First-principles data

PuLa₃Rb₄Se₈ in R3̄m, #166 by r2SCAN+rVV10 -> energy separation to the next valence band of the same spin 0.08 eV, energy spacing ΔE between the α- and β-spin valence-band tops 1.02 eV
CuRbCsF₄ in Cmcm, #63 by r2SCAN -> energy separation to the next valence band of the same spin 0.69 eV
CoCuKBr₅ in C2/c, #15 by r2SCAN+U+rVV10 -> energy separation to the next valence band of the same spin 0.00 eV
Ni5Nb(PO4)6 in R3 by r2SCAN+U -> energy separation to the next valence band of the same spin 0.00 eV
MnKP₃O₉ in R3, #146 by r2SCAN+U -> energy separation to the next valence band of the same spin 0.00 eV
CsLiMoF6 in C2 by r2SCAN+U -> energy separation to the next valence band of the same spin 0.00 eV, energy spacing ΔE between the α- and β-spin valence-band tops 2.82 eV
NpBa₂K₂O₆ in C2/m, #12 by r2SCAN -> energy separation to the next valence band of the same spin 0.86 eV, energy spacing ΔE between the α- and β-spin valence-band tops 0.82 eV
Ga2AlVO6 in C2/c by r2SCAN+U -> energy separation to the next valence band of the same spin 0.13 eV
VKHSe₂O₇ in P2₁/m, #11 by r2SCAN+U -> energy separation to the next valence band of the same spin 1.02 eV
RbCmS₄ in P4/nbm, #125 by r2SCAN+rVV10 -> energy separation to the next valence band of the same spin 0.61 eV
Mn₂CdPbBr₈ in P2/m, #10 by r2SCAN+U+rVV10 -> energy separation to the next valence band of the same spin 0.10 eV
Gd4Al4O11 in P1 by r2SCAN -> energy separation to the next valence band of the same spin 0.09 eV
UAgNa₂S₄ in P2/m, #10 by r2SCAN -> energy separation to the next valence band of the same spin 0.42 eV
CuCmOS in P4/nmm, #129 by r2SCAN -> energy separation to the next valence band of the same spin 0.00 eV
PuP5 in P21/m by r2SCAN -> energy separation to the next valence band of the same spin 0.16 eV
Cr₄AlCoS₈ in F4̄3m, #216 by r2SCAN -> energy separation to the next valence band of the same spin 0.43 eV